First-principles data

crystal; space group; system; experiment; functional; remark; work function Φ [eV]
Ti3Ni3Ge2Si; P-62m; (10-10) surface, 5.3 Å film; -; HSE06; -; 3.64
Sr2PdAl (11-20) surface; R3m; 17.4 Å film; -; SG4; -; 2.82
AuCu3-type YbIn3 (111) surface; -; 7.9 Å film; -; HSE06; -; 3.69
Nb3WMo6 (100) surface; P2_1/m; 15.0 Å film; -; r2SCAN+SOC; -; 3.57
Sr2Zn6Ga3; -; (10-10)-oriented film, about 13 Å thick (on the ordered crystal's own axes); -; LDA; -; 3.05
Cu7Al3 (100) surface; C2/m; 19.2 Å film; -; HSE06; -; 4.23
Ti3RhPt2; -; (110)-oriented film, about 8 Å thick ({110} on the underlying tetragonal axes), with Pd for the outermost Pt; -; r2SCAN; doubtful; 4.22
Pd2PtSn2 (100) surface; Cmc2_1; 6.5 Å film; -; PBEsol; -; 4.59
PtPd3Bi8 (0001) surface; R-3; 11.7 Å film; -; r2SCAN+SOC; -; 3.95
lithium indium selenide (10-10) surface; R-3m; 7.9 Å film; -; r2SCAN; -; 5.43
ZrTiNbN3; I4mm; (110) surface, 6.6 Å film; -; WC; -; 2.53
SrCaAuAl (110) surface; Amm2; 9.4 Å film; -; HSE06; -; 3.01
Cu2Ni3Ge2 (10-11) surface; R-3m; 10.1 Å film; -; r2SCAN+rVV10; -; 4.92
NbPt2; I4/mmm; (110) surface, 7.2 Å film; -; r2SCAN+rVV10+SOC; -; 4.88
Cr2Rh5; -; (001)-oriented film, about 10 Å thick ({11-23} on the underlying hexagonal axes); -; r2SCAN; doubtful; 4.33
AlB2-type CrB2; P6/mmm; (11-20) surface, 7.4 Å film; CrB2 (P6/mmm): work function 3.36 eV (probably effective work function, thermionic emission); BLYP; -; 5.17